DFT results

[HISS] CaFeGe2Ir (I-4m2, #119): magnetic moment per atom = 0.4 μB/atom